DFT results

Q: What does r²SCAN with HSE06 band edges give for Vac_Se in tetragonal Cd2OSe in I-42d (under the most favorable growth conditions for the defect) (remark: further charges may be stable)?
A: The midgap formation energy is -0.68 eV.

Q: What does DFT-r2SCAN give for monoclinic PtAgTeO6(112) in C2/c (top layer 2 O, then 2 O and PtTe)?
A: The m_loc of the uppermost Ag sites is 0.20 Bohr magnetons.

Task: estimate the DFT-HSE06 result for N on O's site next to N on O's site in cubic Y2O3 in Ia-3 (remark: N_O–N_O(+4) may not be converged; the host may rearrange around N_O–N_O(+4)).
Answer: binding energy of the complex (Fermi level at the host's own trapped hole's level, energy cost of separating the pair) -1.67 eV

Q: What does DFT-r2SCAN give for a random solid solution of SrZnSb0.767As0.233F in P4/nmm?
A: The ΔH_mix is 5.1 meV per atom, the Ω (regular solution model) is 0.114 eV per shared site, the crystal density is 5.53 g/cm3 and the (V − V_Vegard)/V_Vegard is 0.2 %.